First-principles data

A pair made of a C-on-Si substitution and a Sn-on-Si substitution in low quartz (silica) (most favourable atomic arrangement for each defect charge) was studied in DD-r2SCAN (remark: the supercell may bias an open shell's anisotropy; not checked against measurements), where its change in formation energy per unit tensile biaxial strain in the (001) plane for charge state +1 with the Fermi level at the valence band maximum equals 29 meV/%, its dE_f/dε for uniaxial stress ∥ [100] (ε > 0 in tension, q = +1, EF = E_VBM, min. over orientations) equals -32 meV/% and its formation energy change per unit tensile strain under [100] uniaxial stress, highest value over orientations, q = +1, EF at the valence band maximum equals 89 meV/%.